[DFT-HSE06] EuPtAl2 (R-3m): K_0 = 64 GPa
[PET-OMAD-S (machine-learned potential)] TaZrInAl (P4mm): K_0 = 124 GPa
[DFT (LDA)] Co2PtNi (Pmmm): K_0 = 269 GPa
[PET-MAD-S 1.6 (machine-learned potential)] Sr2BaPBi (P4/mmm): K_0 = 29 GPa
[DFT-r2SCAN] fcc Cu: K_0 = 163 GPa; vs observed: bulk modulus 133 GPa (typical textbook value)
[MACE-MPA-0 (machine-learned potential)] Sc3ZnN (Cmcm): K_0 = 85 GPa
[DFT-PBEsol] Pt8Li (I4/mmm): K_0 = 254 GPa
[SevenNet-0 (machine-learned potential)] TaCu8 (I4/mmm): K_0 = 132 GPa
[DFT-PBEsol] Bi2AlS4Cl (C2/m): K_0 = 26 GPa
[PET-MAD-S 1.6 (machine-learned potential)] Ca3Lu3As2PS3 (Cm): K_0 = 68 GPa
[DFT-r2SCAN] RhCu5 (P2/m): K_0 = 178 GPa
[DFT-PBEsol] Pd6AgAl2 (Fmmm): K_0 = 177 GPa
[MACE-MPA-0 (machine-learned potential)] RuAuCd2In2 (P4/mmm): K_0 = 63 GPa
[DFT-PBEsol] Li3CuI4 (Amm2): K_0 = 21 GPa
[MACE-MPA-0 (machine-learned potential)] Cu4TeSe5 (I4/m): K_0 = 76 GPa
[DFT-PBEsol] Ni6Ge2Si (P-62m): K_0 = 190 GPa
[rev-vdW-DF2] Li2ZrBr6 (P-31m): K_0 = 16 GPa
[DFT-PBEsol] D022 VPt3 (I4/mmm): K_0 = 279 GPa
[DFT-r2SCAN] LaCdPS (R-3m): K_0 = 64 GPa
[DFT-PBEsol] La4Li4SiGe3 (C2), lattice fixed to that of La4Zn4SiGe3: K_0 = 59 GPa
[DFT-PBEsol] CoPtAg2Al4 (P4mm): K_0 = 138 GPa
[GFN1-xTB (tight binding)] wurtzite SiGe (P63mc): K_0 = 76 GPa
[DFT-PBEsol] Y3CoO (P4/mbm): K_0 = 96 GPa
[DFT-HSE06] Al2B2P3As (P3m1): K_0 = 108 GPa
[SevenNet-l3i5 (machine-learned potential)] RbReF6 (R-3m): K_0 = 17 GPa
[DFT-PBEsol] YAgO2 (P63/mmc): K_0 = 117 GPa
[DFT-r2SCAN] HfW2N (P4/nmm), on the lattice of HfTa2N: K_0 = 201 GPa
[PET-MAD-S 1.6 (machine-learned potential)] Hf4TeSe3 (P1): K_0 = 119 GPa
[DFT-r2SCAN] CdGeS2 (P4/mmm): K_0 = 76 GPa
[PET-OMat-S (machine-learned potential)] Pt2Pd3Si4 (P3m1): K_0 = 124 GPa
[PET-OMAD-S (machine-learned potential)] Au5Zn4Al (P4/mmm): K_0 = 127 GPa
[DFT-PBEsol] MgHg2Te3 (Cc): K_0 = 40 GPa